Calculated properties

* ordered Sr0.5Ca0.5TiO3 (P4/mmm), under 2.5 GPa pressure: PBE calculated energy band gap 1.89 eV